DFT results

formula  symmetry  theory  remark  result
NaAgCu2F8  I-4  r2SCAN  -  average electron effective mass 26.00 m0
B2 HfCo  Pm-3m  r2SCAN  -  plasma frequency ω_p 4.70 eV; Fermi-surface rms average of v_F 5.97 ×10⁵ m/s; figure of merit ρ_0λ 13.6 ×10⁻¹⁶ Ω m²; current spin polarisation P 65 %
AgBOF₂  P2₁/c  r2SCAN  -  V/N 11.7 Å^3/atom
KCuZnF₆  Imma  r2SCAN  -  m_e*[010] 1.7 m0; effective electron mass in the c direction 6.1 m0; effective mass of electrons along the crystallographic a axis 7.8 m0
AuSn₂As  R3̄m  r2SCAN  -  Au-5d N(E_F) per eV per Au atom 0.061; Sn-5s N(E_F) per eV per Sn atom 0.081; Sn-5p N(E_F) per eV per Sn atom 0.30; As-4s N(E_F) per eV per As atom 0.032; As-4p N(E_F) per eV per As atom 0.22
Mg2Pd4Zn3  C2/m  r2SCAN  -  σ_abs/V for a small spherical nanoparticle in water at λ = 400–700 nm 31 μm²/μm³; σ_abs/V for a small spherical nanoparticle in water at λ = 700–1350 nm 3.4 μm²/μm³
MgPd₅Al  P4/mmm  r2SCAN  -  electric field gradient V_zz at Mg -0.03 ×10²¹ V/m²; electric field gradient V_zz at Al -0.26 ×10²¹ V/m²; Al quadrupolar asymmetry parameter η_Q 0.00; magnitude of e²qQ/h at the Al site 0.928 MHz; max. NQR freq. (Al) 0.278 MHz
Sr₃RhPd  P2₁/c  r2SCAN  -  Rh 4d electron count per atom (filled states) 9.0; rhodium 4d band centre (filled states only, Fermi level at zero) -1.49 eV; Pd 4d electron count per atom (filled states) 9.7; palladium 4d band centre (filled states only, Fermi level at zero) -2.50 eV
RaSrSmCu₃O₆  P4mm  HSE06  4f moments left out  maximum magnitude of the atomic-sphere moment μ(Cu) 0.68 μ_B
AgCl₂F₂  P4/mbm  r2SCAN+rVV10  -  smallest chlorine–chlorine separation d_min 1.99 Å; Ag–F nearest-neighbor distance 2.07 Å
AuAsTe  Ima2  r2SCAN+rVV10  -  Bader volume averaged over Au sites 22.7 Å^3; Bader volume averaged over As sites 23.4 Å^3; Bader volume averaged over Te sites 30.7 Å^3
KNaP3  Fmmm  r2SCAN  -  V/N 24.6 Å^3/atom
Cu₂P₈Se₃I₂  Pbcm  r2SCAN+rVV10 shifted to the HSE06 gap  -  refractive index in the long-wavelength limit 2.63; ε_∞ 6.94; RI at 589 nm 2.91; birefringence in the long-wavelength limit 0.087; birefringence at a wavelength of 589 nm 0.141; direct absorption onset at α = 1 μm⁻¹ 2.35 eV
YMg₆Ti  P4/mmm  r2SCAN  -  plasma frequency ω_p 2.91 eV; Fermi-surface rms average of v_F 5.04 ×10⁵ m/s; figure of merit ρ_0λ 32.2 ×10⁻¹⁶ Ω m²; plasma frequency along the direction where it is lowest 2.65 eV; ω_p,max 3.03 eV; ρλ product along the best axis 30.2 ×10⁻¹⁶ Ω m²
HfGeSe₄  Cmc2₁  r2SCAN+rVV10 shifted to the HSE06 gap  -  n (E ∥ a, λ = 589 nm) 3.68; refractive index n_b at 589 nm 3.05; c-axis refractive index at 589 nm 3.59
LaPdZn  P6̄2m  r2SCAN  -  La-5d N(E_F) per eV per La atom 1.01; La-4f N(E_F) per eV per La atom 0.14; Pd-4d N(E_F) per eV per Pd atom 0.13; Zn-3d N(E_F) per eV per Zn atom 0.007
Pd₆Cu₅Bi  Cmmm  r2SCAN  -  formation energy -0.15 eV per atom
NaTbSe₂  R3̄m  r2SCAN+rVV10  4f levels left out  band gap pressure coefficient -53.6 meV/GPa; theoretical volume deformation potential of the band gap a_V 2.32 eV; theoretical rate of change of the minimum vertical gap with the natural logarithm of volume 1.33 eV; bulk modulus under hydrostatic loading 43.3 GPa
Na₂Sn₂S₃  Cm  HSE06  -  theoretical energy gap 1.92 eV
Pt2AuAl4  C2/m  r2SCAN  -  formation energy -0.78 eV per atom
BaPt₂SnSb  P4/nmm  r2SCAN  -  real dielectric function ε_1(633 nm) -4.9; imaginary part of the relative permittivity at 633 nm 13
NaLaTiO₄  P4/nmm  GW (G₀W₀@r2SCAN)  -  quasiparticle residue at the top of the valence band 0.75; Z_CBM 0.76
Fe2MnAl  P4mm  r2SCAN  -  mean Bader charge on iron atoms -0.40 e; mean Bader charge on manganese atoms -0.11 e; mean Bader charge on aluminum atoms 0.91 e
Rh₄SiAs₃  Pm  r2SCAN  -  V/N 15.1 Å^3/atom